Formula, Space group, Method, Calculated lowest direct bandgap [eV], Bandgap calculated with spin–orbit coupling (SOC) [eV], Calculated spin-orbit-corrected direct band-gap energy [eV]
ZnSbAsO6, "P-31c, #163", HSE, 3.96, 3.83, 3.96